| crystal | space group | system | experimental value | functional | remark | theoretical Eg [eV] |
|---|---|---|---|---|---|---|
| Hf4NbZn5 | P4/mmm | - | - | r2SCAN | - | 0.00 |
| ZrTi2Nb6 | C2/m | - | - | r²SCAN+SOC | - | 0.00 |
| RbKNaLiTe2 | Pmm2, #25 | - | - | HSE06 | - | 2.94 |
| YIr2P2 | - | slab model of the (100) surface, about 8 Å thick (on the ordered crystal's own axes) | - | HISS | - | 0.00 |
| ZrSn2S2Se4 | C2/m | - | - | rVV10 | - | 0.00 |
| Hf2ZrIrAu2Al3(010) surface | Amm2, #38 | 11.6 Å film | - | HSE06 | - | 0.00 |
| Ga2STe2 | Cm | - | - | MVS | - | 2.36 |
| WCr(001) surface | Imma, #74 | 12.8 Å film | - | HISS+SOC | - | 0.00 |
| Fe4Pt4Ni(100) surface | I4/mmm, #139 | 8.1 Å film | - | HISS | - | 0.00 |
| YGaI4 | C2/m, #12 | atomically thin sheet, 2 layers | - | TASK | - | 2.27 |
| YAgS2(100) surface | C2, #5 | 16.6 Å film | - | HSE06 | - | 2.57 |
| Sc6Zn5Si(010) surface | Cmmm, #65 | 7.0 Å film | - | HISS | - | 0.00 |
| SrSn2Ge2 | P-3m1 | (11-20) surface, 9.6 Å film | - | HSE12s+SOC | - | 0.00 |
| BaZrO3 | Imma | - | BaZrO3 (cubic perovskite, Pm-3m): band gap = 5.3 eV | HSE06 | - | 4.80 |
| Ba3Ag4Sn2 | C2/m | (010) surface, 7.2 Å film | - | PBEsol | - | 0.00 |
| Mn2Co3CuNi2 | Fmmm, #69 | - | - | BEEF-vdW | - | 0.00 |
| SrLa4Te5 | I4/mmm, #139 | - | - | HSEsol | - | 0.00 |
| YPd2Sn | P63/mmc, #194 | - | YPd2Sn (phase not stated): band gap = 0 eV (a metal, no gap) | PBEsol+DMFT | - | 0.00 |
| Fr2Ni3Te4(110) surface | Fmmm, #69 | 5.7 Å film | - | HISS | - | 0.33 |
| Au2Ag8In | C2/m, #12 | - | - | r2SCAN | - | 0.00 |
| PdAuSn | I4mm | (110) surface, 12.5 Å film | - | HSE06 | - | 0.00 |
| ramsdellite-type TiO2 | - | - | TiO2 (phase not stated): band gap = 3.0 eV (298 K) | HSE06 | - | 4.07 |
| Ca2LaGaN | Cmmm, #65 | - | - | HSE06 | - | 0.00 |
| IrNi | R-3m | (10-10) surface, 5.3 Å film | - | PBEsol | - | 0.00 |
| NbCrS5 | P21/m, #11 | atomically thin sheet, 1 layer | - | HSE06 | - | 0.00 |
| BaPdS2 | - | slab model of the (110) surface, about 11 Å thick, with Pb for the outermost Ba | - | HSE06 | - | 1.58 |
| LiNbSO | C2/m | - | - | HSE06 | doubtful: the cells may differ in a second way, such as a distortion that only some of them made, so their differences needn't come from the stated change | 1.21 |
| ZrPd6Au2(100) surface | C2/m, #12 | 4.2 Å film | - | HSE06 | - | 0.00 |
| CsZnBr3(110) surface | C2/m, #12 | 7.7 Å film | - | HSE12s | - | 5.26 |
| SnGe4Si | Cm | (010) surface, 6.1 Å film, hydrogen-capped | - | HSE06 | - | 1.94 |
| Sr2NH | Fd-3m | - | - | LDA | - | 1.60 |
| arsenopyrite-type FeAsTe(010) surface | - | 6.0 Å film | - | v2-sregTM | - | 0.17 |